Simulation summary

monoclinic LiRhSi2O6 (space group C2/c, monoclinic)
functional: r2SCAN
shear elastic modulus: 75 GPa
Young's modulus E: 190 GPa

hexagonal WS2 (space group P-62c, hexagonal)
functional: vdW-DF3-opt2
total magnetic moment per atom: 0.00 μB/atom

tetragonal Co4Ni15OsPt20 (space group I4/m, tetragonal)
functional: PBEsol
highest magnetic moment on any atom: 1.85 μ_B
magnetic polarization J: 0.52 T
magnitude of the spin polarisation of the Fermi-level density of states: 55 %
magnetic energy difference ΔE = E_other − EFM (lowest-energy other order): 21 meV per magnetic atom

trigonal GeSi4Br2 (space group P-3m1, trigonal)
functional: r2SCAN+D4
bulk modulus K: 39 GPa

Be2PCl (space group I-42d)
functional: r2SCAN
D_calc: 2.18 g/cm³
cohesive energy: 3.74 eV/atom

hexagonal YRh2 (space group P6_3/mmc, hexagonal)
functional: r2SCAN
bulk modulus K: 166 GPa

tetragonal LiBa2Th2ONF8 (space group I-4m2, tetragonal)
functional: r2SCAN+rVV10
volume: 14.2 Å3/atom

tetragonal MnN (space group P4/mmm, tetragonal)
functional: r2SCAN+U
shear elastic modulus: 59 GPa
Young's modulus E: 146 GPa